crystal & case & theory & remark & result \\
\hline
elementary step CH₃CH₂C(O)CHCHCHC* + O* → CH₃CH₂C(O)CHCCHC* + OH* on Ru(0001) & - & harmonic transition-state theory on r²SCAN+rVV10//rev-vdW-DF2 & the same calculation in rev-vdW-DF2 missed its lab check on barriers & log10(k_f/s⁻¹) at 200 °C, per site at unit coverages -3.1; log10(k_f/s⁻¹) at 300 °C, per site at unit coverages -0.3; log10(k_f/s⁻¹) at 400 °C, per site at unit coverages 1.7; log10 of the reverse rate coefficient in s⁻¹ per surface site at 300 °C, for unit coverages of the reacting species 3.7 \\
elementary step NH₃* → NH₂* + H* on Br-covered Mo(110) with 3.6 preadsorbed Br atoms per nm² & surface cell area 1.12 nm² & harmonic transition-state theory on optB88-vdW//rev-vdW-DF2 & the same calculation in rev-vdW-DF2 missed its lab check on clean surfaces' barriers & log10 of the forward rate constant in s⁻¹ at 200 °C 5.8; log10 of the forward rate constant in s⁻¹ at 300 °C 6.9; log10 of the forward rate constant in s⁻¹ at 400 °C 7.7; log10 of the reverse rate coefficient in s⁻¹ per surface site at 300 °C, for unit coverages of the reacting species -0.1 \\